Calculated properties

[r²SCAN] interstitial H in a-InGaZnO4 cooled at a rate of 3 K ps⁻¹, charge -1, as a hydroxyl whose O is bonded to Zn at 2.00 Å, In at 2.08 Å, with the next O 2.08 Å from H (remark: a learned potential made the glass; this method's wavenumbers just missed their lab check): ω(O-H), harmonic stretch = 3668 cm^-1, bond length d(O-H) = 0.967 Å, net Bader charge of H = 0.56 e